Simulation summary

Compound  Symmetry  Theory  Result
K₂Mn₃O₇  P-1  r²SCAN  modulus of rigidity 36 GPa; tensile modulus 95 GPa
CsPt₂S₃  R-3m  the RPA on a reaction (on r2SCAN's orbitals)  energy required to release solid sulfur (RPA) 1.10 eV per S atom
MgCr₂Se₄  Fd-3m  r2SCAN+rVV10  calculated density 4.85 g/cc; energy relative to the most stable decomposition products -8 meV/atom; cohesive energy Ec 3.90 eV per atom
perovskite SrVO₃  -  r²SCAN  calculated density 5.47 g/cc; energy relative to the most stable decomposition products -15 meV/atom; cohesive energy Ec 6.04 eV per atom; total DOS at the Fermi energy 0.27 per eV per atom